Calculated properties

formula	space group	case	method	remark	result
GeSbTe3	R-3, no. 148	-	PET-OMat-S+D3(BJ) (machine-learned potential)	without LO-TO splitting	top optical phonon 273 cm⁻¹
TiTe (titanium monotelluride)	Pnma, no. 62	-	HSE06 hybrid DFT	-	density of states within about 0.4 eV of the Fermi level 0.387 states/eV per atom
Al5SbAs4	Immm, no. 71	-	DFT-LDA	doubtful: it includes the strain energy of another functional's geometry	energy of formation -0.20 eV per atom
NbAsS	Immm, no. 71	-	r2SCAN meta-GGA	without LO-TO splitting	top optical phonon 313 cm⁻¹
Pd3In	P6_3/mmc, no. 194	-	PET-MAD-S 1.6 (machine-learned potential)	-	shear modulus (Hill average) 42.60 GPa; Young's modulus (Hill average) 115.7 GPa; elastic constant C11 195.4 GPa; elastic constant C12 111.2 GPa; elastic constant C13 97.06 GPa; elastic constant C33 218.9 GPa
Al2C3N6	R-3c, no. 167	-	MS-PBEl	-	theoretical band gap 3.36 eV
HfRuIrAl	F-43m, no. 216	-	r2SCAN meta-GGA	-	lowest optical phonon at the zone centre (negative if imaginary) 175.9 cm⁻¹
Hf2AlO	P6_3/mmc, no. 194	-	GGA-PBEsol	-	elastic constant C33 236.4 GPa; elastic constant C44 103.5 GPa; Poisson's ratio (Hill average) 0.265; longitudinal speed of sound in a polycrystal 5.045 km/s; transverse speed of sound in a polycrystal 2.852 km/s; elastic Debye temperature 381.6 K
PdCu3	Pmm2, no. 25	-	r2SCAN meta-GGA	-	lattice constant a 2.710 Å; lattice constant b 4.212 Å; lattice constant c 4.369 Å; density 9.890 g/cm³; mean distance to the nearest neighbour 2.548 Å
Zr2HfC2N	P-3m1, no. 164	lattice fixed to that of Zr2NbC2N	MS2	-	density of states within about 0.2 eV of the Fermi level 0.164 states/eV per atom
Y6CrIn2N3	C2/m, no. 12	-	HSE06 hybrid DFT	-	theoretical band gap 0.00 eV
BaSrS2O8	R-3	-	GGA-PBEsol	-	elastic Debye temperature 321.1 K